First-principles data

Q: What does rev-vdW-DF2 give for the reaction HCO* → CH* + O* on Co(0001)?
A: The dTS(C-O), breaking bond is 1.78 angstrom, the abs(ν_imag) at the TS, rigid slab is 384 cm-1, the net charge on the adsorbate at the saddle point (Bader partitioning) is -1.07 e and the ZPE correction to the forward barrier is -0.06 eV.